DFT results

Q: What does DFT-r2SCAN give for Hf2V2CN3 [P4/mmm, No. 123]?
A: The near-Fermi-level density of states (DOS, window half-width ≈ 0.2 eV) is 0.344 states/eV per atom and the spin polarization near the Fermi level is 36.59 %.